Calculated properties

| formula | symmetry | case | method | remark | result |
|---|---|---|---|---|---|
| MgSn<sub>5</sub>Te<sub>6</sub> | C2/m, No. 12 | - | GGA-PBEsol | - | lowest ω<sub>opt</sub>(Γ) (< 0 if imaginary) 48.10 cm⁻¹; lattice thermal conductivity at 300 K, averaged over x, y and z 2.142 W/m·K; isotropic average of the lattice thermal conductivity tensor at 300 K in the absence of isotopic disorder 2.155 W/m·K |
| VCr3B8 | P6/mmm | - | HSE | - | net magnetic moment μ 0.54 μB per atom |
| AuCu3In2 | Amm2 | - | MACE-MPA-0 (machine-learned potential) | - | bulk elastic modulus 96 GPa |
| ordered Mg<sub>0.5</sub>Zn<sub>0.5</sub>O | P-4m2, No. 115 | +2% biaxial strain parallel to (001) | PET-OMat-S (machine-learned potential) | - | mean atomic volume 12.5 Å³ per atom |
| InN<sub>4</sub>Sc<sub>2</sub>Y | P4/mmm, No. 123 | -1% biaxial strain parallel to (001) | MACE-MPA-0 (machine-learned potential) | without LO-TO splitting | ω<sub>max</sub>(Γ) 511 cm⁻¹ |
| AsTiV | P4/nmm, No. 129 | - | GGA-PBEsol | - | in-plane ρ<sub>0</sub> × λ (⊥ c) 17.46 10⁻¹⁶ Ω m²; ρλ along the c-axis 21.98 10⁻¹⁶ Ω m²; Poisson's ratio (Voigt–Reuss–Hill average) 0.259; v<sub>L</sub> (polycrystal) 6.101 km/s; polycrystalline shear wave velocity 3.481 km/s; Θ<sub>D</sub> (elastic) 463.2 K |
| Al<sub>4</sub>Ru<sub>2</sub>Sc<sub>3</sub>Ti<sub>3</sub> | I4/mmm, No. 139 | - | HSE | - | mean atomic volume 16.6 Å³ per atom |
| NaTe<sub>2</sub>Tl | R-3m, No. 166 | - | PBEsol+D3 | - | mean atomic volume 29.2 Å³ per atom |